H abstraction from adsorbed SiHOC(CF₃)(CHC(CF₃)(O)), giving SiOC(CF₃)(CHC(CF₃)(O))* + H*, on Rh(111) by RPBE//rev-vdW-DF2 => activation barrier relative to the adsorbed reactant 0.13 eV
the reaction CH3OH* → CH2OH* + H* on Mo(110) by RPBE//rev-vdW-DF2 => activation barrier relative to the adsorbed reactant 0.91 eV, saddle-point energy with respect to the gaseous reactant 0.63 eV
reaction Cu(hfac)* → Cu* + hfac* on Al-terminated θ-CuAl2(001), hfac: hexafluoroacetylacetonate by optB88-vdW//rev-vdW-DF2 (remark: the same calculation in rev-vdW-DF2 missed its lab check; the surface itself rearranges; an earlier saddle may be higher) => activation barrier relative to the adsorbed reactant 0.19 eV
the reaction Al(CH3)2Cl* → Al(CH3)Cl* + CH3* on Al-terminated Al3Ta(110) by optB88-vdW//rev-vdW-DF2 (remark: the same calculation in rev-vdW-DF2 missed its lab check; the saddle has no imaginary mode on a rigid slab) => activation barrier relative to the adsorbed reactant 0.45 eV, saddle-point energy with respect to the gaseous reactant -1.03 eV
SiF(CH₃)₃* → Si(CH₃)₃* + F* on Ir(111) by rev-vdW-DF2 (remark: this method missed its lab check) => activation barrier relative to the adsorbed reactant 1.17 eV, saddle-point energy with respect to the gaseous reactant 0.75 eV
the reaction COOH* → CO2* + H* on Si-terminated MnP-type RhSi(011) (axes b < a < c) by r²SCAN+rVV10//rev-vdW-DF2 (remark: the same calculation in rev-vdW-DF2 missed its lab check) => activation barrier relative to the adsorbed reactant 0.83 eV
the reaction CH3C(CH2)C(CH2)(CH3)O* → dmbd* + O* on Ru(10-11), dmbd: 2,3-dimethylbutadiene by rev-vdW-DF2 (remark: this method missed its lab check) => activation barrier relative to the adsorbed reactant 0.40 eV
reaction Pt(cod)* → Pt(cyclo[CH2CH2CHCHCH2CHCHCH])* + H* on Si-terminated PtSi(011) (axes b < a < c), cod: 1,5-cyclooctadiene by RPBE//rev-vdW-DF2 => activation barrier relative to the adsorbed reactant 1.61 eV
the reaction SiH2Br2* → SiH2Br* + Br* on Si-terminated hexagonal MoSi2(10-11) by RPBE//rev-vdW-DF2 (remark: the saddle is mainly another motion than the bond's breaking; further bonds break past the saddle; the reactant is unbound in this method, so this means little) => activation barrier relative to the adsorbed reactant 0.28 eV
reaction SiH3SiHSiH3* → SiH3SiH* + SiH3* on Si/Ti-terminated C54-TiSi2(131) (axes a < b < c) by optB88-vdW//rev-vdW-DF2 (remark: the same calculation in rev-vdW-DF2 missed its lab check; the saddle has no imaginary mode on a rigid slab; the barrier may be too low, as DFT didn't follow the whole path) => activation barrier relative to the adsorbed reactant 0.06 eV
the reaction CH2NH2* → CH2* + NH2* on Ni(111) by RPBE//rev-vdW-DF2 => activation barrier relative to the adsorbed reactant 1.21 eV
*CH₃CH → *CH₂CH + *H on the Ni/Si-terminated NiSi(111) facet by optB88-vdW//rev-vdW-DF2 (remark: the same calculation in rev-vdW-DF2 missed its lab check) => activation barrier relative to the adsorbed reactant 1.43 eV
AlBr₂* → AlBr* + Br* on W(110) by optB88-vdW//rev-vdW-DF2 (remark: the same calculation in rev-vdW-DF2 missed its lab check; a bond is so stretched that an adsorbate may be little more than its pieces; the barrier may be far too high, as the path may not begin at the reactant's lowest pose; the path may not begin at the reactant's pose; the saddle is mainly another motion than the bond's breaking) => activation barrier relative to the adsorbed reactant 0.36 eV
cleavage of CH₃C(CH₂)NC(CH₃)NC(CH₂)CH₃* into CH₃C(CH₂)NC(CH₃)NCCH₃* and CH₂* on δ-Ni₂Si(100) terminated by Ni (axis convention b < a < c) by rev-vdW-DF2 (remark: this method missed its lab check) => activation barrier relative to the adsorbed reactant 1.64 eV
reaction Ru(dmbd)* → Ru(CH3C(CH2)C(CH2)CH2)* + H* on Ru/Si-terminated CsCl-type RuSi(110), dmbd: 2,3-dimethylbutadiene by rev-vdW-DF2 (remark: this method missed its lab check; the barrier may be too low, as DFT didn't follow the whole path) => activation barrier relative to the adsorbed reactant 1.02 eV
reaction HCl* → Cl* + H* on Mo/N-terminated β-Mo2N(001) by RPBE//rev-vdW-DF2 => activation barrier relative to the adsorbed reactant 0.05 eV, saddle-point energy with respect to the gaseous reactant 0.09 eV
*AlClF → *AlF + *Cl on the Al/Ni-terminated NiAl(110) facet by rev-vdW-DF2 (remark: this method missed its lab check; the saddle has no imaginary mode on a rigid slab) => activation barrier relative to the adsorbed reactant 0.60 eV
H abstraction from adsorbed SiHOC(CH₃)(CHC(CH₃)(O)), giving SiOC(CH₃)(CHC(CH₃)(O))* + H*, on Cu(111) by RPBE//rev-vdW-DF2 => activation barrier relative to the adsorbed reactant 0.57 eV
the reaction Co(acac)2* → Co(acac)* + acac* on Co(0001), acac: acetylacetonate by r²SCAN+rVV10//rev-vdW-DF2 (remark: the same calculation in rev-vdW-DF2 missed its lab check; its magnetic state may differ from rev-vdW-DF2's; may be bound too weakly, as this method favours another spin; it probably has a faster way to split; only an estimate, as no saddle converged) => activation barrier relative to the adsorbed reactant 0.97 eV, saddle-point energy with respect to the gaseous reactant -1.66 eV
surface reaction HCO* → CO* + H* on the Si-terminated IrSi(011) surface (axes b < a < c) by optB88-vdW//rev-vdW-DF2 (remark: the same calculation in rev-vdW-DF2 missed its lab check) => activation barrier relative to the adsorbed reactant 0.97 eV